First-principles data

Calculations on interstitial O near the interface of amorphous HfO2 on amorphous InGa3Zn2O8 (0.1 Å into the amorphous HfO2 from interface 2, bonded to 1 Hf + 2 O at charge +2, bonded to 2 Hf + 1 In at charge -2) with TASK (remark: one site in one model; a metastable level in HSE06; the same calculation in HSE06 missed its lab check) yield a Fermi level above the amorphous InGa<sub>3</sub>Zn<sub>2</sub>O<sub>8</sub> VBM at which charge states 0 and -1 have equal formation energy of 1.10 eV.

With HISS, we obtain for Zn_Al point defect close to the interface of amorphous Al<sub>2</sub>O<sub>3</sub> on amorphous InGa<sub>3</sub>Zn<sub>2</sub>O<sub>8</sub> (site in the amorphous Al<sub>2</sub>O<sub>3</sub> film, 2.0 Å off interface 2, CN = 4 (O)) (remark: one site in one model; a metastable level in HSE06; involves a charge at which the stack's own anions bond to each other; not converged with the cell's size; the same calculation in HSE06 missed its lab check) a Fermi level above the amorphous InGa<sub>3</sub>Zn<sub>2</sub>O<sub>8</sub> VBM at which charge states +1 and 0 have equal formation energy of 2.25 eV.